[RPBE] Mg diffusion along the Σ3(111)[1-10] symmetric tilt GB in bcc Mo (remark: the same calculation in r2SCAN missed its lab check): energy barrier for migration along [1-10] of the pair formed by Mg on a Mo site and a Mo vacancy = 1.60 eV, energy barrier for migration along [11-2] of the pair formed by Mg on a Mo site and a Mo vacancy = 1.60 eV, diffusion barrier of the Mg interstitial or interstitialcy along [1-10] = 1.64 eV, diffusion barrier of the Mg interstitial or interstitialcy along [11-2] = 1.64 eV